Simulation summary

Compound	Symmetry	Functional	Remark	Result
ordered InAs₀.₅P₀.₅	P4/mmm, No. 123	r2SCAN	-	theoretical density 6.371 g/cc; average nearest-neighbor distance 2.796 Å; mean interatomic distance between phosphorus and its 6 nearest neighbouring atoms 2.796 Å; mean interatomic distance between arsenic and its 6 nearest neighbouring atoms 2.796 Å
BaOsRuO₆	P312, No. 149	r2SCAN	doubtful	theoretical density 6.419 g/cc; average nearest-neighbor distance 2.025 Å; lattice parameter a 5.283 Å; c-axis lattice parameter 5.615 Å; average distance from the Ba site to its 6 nearest neighbors 2.685 Å